Calculated properties

Fe2CoNi5Al4 (P-3m1, trigonal) by r²SCAN => magnetic moment per atom 0.0 Bohr magnetons per atom
In2MoO5 (Cc, monoclinic) by r²SCAN => magnetic moment per atom 0.0 Bohr magnetons per atom